First-principles data

Within r²SCAN+rVV10, AuSb2S2 in No. 11 is found to have a per-atom electron population of the occupied Au(5d) states of 9.7, a centre of gravity of the occupied Au 5d states with respect to the Fermi energy of -4.33 eV, a per-atom electron population of the occupied Sb(5s) states of 1.8, a centre of gravity of the occupied Sb 5s states with respect to the Fermi energy of -8.95 eV, a per-atom electron population of the occupied Sb(5p) states of 2.7 and a per-atom electron population of the occupied S(3p) states of 4.6.

Within r2SCAN, BaPtGaAl2 in No. 107 is found to have a reflectance (λ = 450 nm) of 53 %, a reflectance (λ = 550 nm) of 59 %, a reflectance (λ = 633 nm) of 62 % and a reflectance (λ = 650 nm) of 63 %.

Within r2SCAN, BaCu8Zn4 in No. 139 is found to have a heat of formation of 0.00 eV per atom.

ZrMnAl in No. 74 was studied in r2SCAN, where its bulk modulus K equals 90 GPa.

Within r2SCAN, YScZn17 in No. 160 is found to have a principal component of the electric field gradient at the yttrium site of 0.29 ×10²¹ V/m², a η_Q(Y) of 0.00, a principal component of the electric field gradient at the scandium site of -0.19 ×10²¹ V/m², a η_Q(Sc) of 0.00, an unsigned quadrupole coupling constant (QCC) of Sc of 1.02 MHz and a highest-frequency Sc NQR line of 0.219 MHz.

Within r2SCAN, ScHf3 in No. 59 is found to have a principal component of the electric field gradient at the scandium site of 2.11 ×10²¹ V/m², a η_Q(Sc) of 0.14, an unsigned quadrupole coupling constant (QCC) of Sc of 11.2 MHz and a highest-frequency Sc NQR line of 2.40 MHz.

Ba3Au3In8 in No. 71 was studied in r2SCAN, where its hyperbolic spectral bandwidth Δ(ħω) equals 0.00 eV and its average imaginary part of the interband relative permittivity (800–2500 nm) equals 40.

NbSe2 in No. 187 was studied in r²SCAN+rVV10, where its heat of formation equals -0.98 eV per atom.